Computed values

We ran ωB97M-V/SMD//B3LYP-D4 on neutral hydrolysis of the Ge–N bond of GeF3-NHGe(OH)3 (a model cluster for the oxidized germanium nitride surface) in water (3 further explicit waters, in pure water, associative path) (remark: this method missed its lab check; the change with temperature is unreliable) and found that its ΔG‡(80 °C, largest rise from reactants or any earlier minimum) is 42.5 kJ mol⁻¹, its lg(k/s⁻¹) per bond from Eyring theory in pure H2O at 80 °C is 6.6, its ΔG‡(160 °C, largest rise from reactants or any earlier minimum) is 42.7 kJ mol⁻¹ and its lg(k/s⁻¹) per bond from Eyring theory in pure H2O at 160 °C is 7.8. When the H2O2/NH3(aq) oxidation of Si(OH)3-H (Si-H bond) (3 further explicit waters, etchant at 1 mol/L, its parts already together, multistep oxidation) is calculated with ωB97M-V/SMD//B3LYP-D4 (remark: this method missed its lab check; the change with temperature is unreliable; probably too high, as this functional overestimates saddles with a long O-O bond), the ΔG‡(80 °C, largest rise from reactants or any earlier minimum) is 96.9 kJ mol⁻¹ and the log10 of the per-bond transition state theory rate in s⁻¹ at 80 °C with 1 M preformed etchant complex is -1.5. We ran ωB97M-V/SMD//B3LYP-D4 on the aqueous cleavage of the Ti-O bond of Ti(OSiH3)2(OH)-OSiH3 (a cluster model of a silicate of Ti) by acid hydrolysis with H3O⁺ (3 further explicit waters, etchant at 1 mol/L, hydrolysis) (remark: this method missed its lab check; the change with temperature is unreliable; the metal has fewer neighbors than in many solids, so may react far more easily than its film; the metal may hold too few waters; ωB97M-V's barriers on metals are below measured ones; forms with a further bridge, which can be much lower, were left out) and found that its ΔG‡(80 °C, largest rise from reactants or any earlier minimum) is 63.6 kJ mol⁻¹, its base-10 logarithm of the per-bond Eyring rate in s⁻¹ at 80 °C and an etchant concentration of 1 mol L⁻¹ is 3.5, its ΔG‡(160 °C, largest rise from reactants or any earlier minimum) is 82.1 kJ mol⁻¹ and its base-10 logarithm of the per-bond Eyring rate in s⁻¹ at 160 °C and an etchant concentration of 1 mol L⁻¹ is 3.1. We ran ωB97M-V/SMD//B3LYP-D4 on breaking of the silicon-oxygen (Si-O) bond of Si(CF3)(OH)2-OSiH3, a cluster model of a low-k film or a silane monolayer, by HF plus H3O⁺ in water (3 further explicit waters, etchant at 1 mol/L, its parts already together, associative path) (remark: this method missed its lab check; the change with temperature is unreliable) and found that its ΔG‡(80 °C, largest rise from reactants or any earlier minimum) is 48.9 kJ mol⁻¹ and its log10 of the per-bond transition state theory rate in s⁻¹ at 80 °C with 1 M preformed etchant complex is 5.6. When the aqueous cleavage of the Si-Si bond of SiF3-SiH3 (a cluster model of silicon) by OH⁻ with N(CH3)4⁺ (3 further explicit waters, etchant at 1 mol/L, its parts already together, associative path) is calculated with ωB97M-V/SMD//B3LYP-D4 (remark: this method missed its lab check; the change with temperature is unreliable), the ΔG‡(80 °C, largest rise from reactants or any earlier minimum) is 75.9 kJ mol⁻¹ and the log10 of the per-bond transition state theory rate in s⁻¹ at 80 °C with 1 M preformed etchant complex is 1.6. We ran ωB97M-V/SMD//B3LYP-D4 on H2O2 cleavage of the Al-N bond in Al(NH2)2(NH3)-NHAl(NH2)2(NH3), a cluster model of AlN, in aqueous solution, with the O-O bond of H2O2 left intact (3 further explicit waters, etchant at 1 mol/L, a path on which the metal first binds the new group) (remark: this method missed its lab check; the change with temperature is unreliable; the metal has fewer neighbors than in many solids, so may react far more easily than its film; the metal may hold too few waters; ωB97M-V's barriers on metals are below measured ones; forms with a further bridge, which can be much lower, were left out) and found that its ΔG‡(80 °C, largest rise from reactants or any earlier minimum, incl. off-path) is 52.3 kJ mol⁻¹ and its base-10 logarithm of the per-bond Eyring rate in s⁻¹ at 80 °C and an etchant concentration of 1 mol L⁻¹ is 5.1. When NH2O⁻-mediated Si–Ge bond scission in the SiGe model cluster SiH2(GeH3)-GeH3 in water (3 further explicit waters, etchant at 1 mol/L, associative path) is calculated with ωB97M-V/SMD//B3LYP-D4 (remark: this method missed its lab check; the change with temperature is unreliable; ωB97M-V's barriers for Ge and SiGe are far above those from measured etch rates), the ΔG‡(80 °C, largest rise from reactants or any earlier minimum) is 42.6 kJ mol⁻¹ and the base-10 logarithm of the per-bond Eyring rate in s⁻¹ at 80 °C and an etchant concentration of 1 mol L⁻¹ is 6.6. When the aqueous cleavage of the Si-O bond of Si(OH)F2-OSiH3 (a cluster model of SiO2) by acid hydrolysis with H3O⁺ (6 further explicit waters, etchant at 1 mol/L, associative path) is calculated with ωB97M-V/SMD//B3LYP-D4 (remark: this method missed its lab check; the change with temperature is unreliable; probably too high, as the hydronium must stay beside the bond), the ΔG‡(80 °C, largest rise from reactants or any earlier minimum) is 72.5 kJ mol⁻¹, the base-10 logarithm of the per-bond Eyring rate in s⁻¹ at 80 °C and an etchant concentration of 1 mol L⁻¹ is 2.1, the ΔG‡(160 °C, largest rise from reactants or any earlier minimum) is 90.8 kJ mol⁻¹ and the base-10 logarithm of the per-bond Eyring rate in s⁻¹ at 160 °C and an etchant concentration of 1 mol L⁻¹ is 2.0.